{"compound": "LaRh3", "space_group": "P63/mmc", "system": "r2SCAN structure", "method": "r2SCAN + SOC + Boltzmann transport with a constant mean free path", "remark": "not checked against measurements", "transverse orbital magnetoresistance Δρ/ρ (averaged over three axes, with field times mean free path at 100 T nm) [%]": 5.6, "transverse orbital magnetoresistance Δρ/ρ (averaged over three axes, with field times mean free path at 1000 T nm) [%]": 110, "longitudinal orbital magnetoresistance Δρ/ρ (averaged over three axes, with field times mean free path at 100 T nm) [%]": 1.5, "longitudinal orbital magnetoresistance Δρ/ρ (averaged over three axes, with field times mean free path at 1000 T nm) [%]": 15}
{"compound": "*SiF₄ → *SiF₃ + *F on t-WSi₂(112) (tetragonal phase, Si-terminated)", "method": "RPBE//rev-vdW-DF2", "remark": "not checked against measurements", "reaction energy (each species adsorbed separately) [eV]": -1.00}
{"compound": "a free-standing (011) film of 8 cation layers cut from polar orthorhombic (Pca21) HfO2", "system": "polar axis c, with 1 × (O replaced by 2 Cl) on each face per 37 Å² cell", "method": "LDA on r2SCAN+rVV10 geometries", "remark": "not checked against measurements", "energy of the crystal that it was cut from relative to the bulk monoclinic (P21/c) phase [meV per cation]": 48.6}
{"compound": "gaseous AlHF", "system": "name: fluorohydridoaluminium", "method": "B2GP-PLYP-D3(BJ)//ωB97X-D3(BJ)", "remark": "not checked against measurements", "vertical ionization energy [eV]": 8.53, "vertical electron affinity [eV]": 0.92, "adiabatic electron affinity [eV]": 1.19, "anion vertical detachment energy [eV]": 1.44}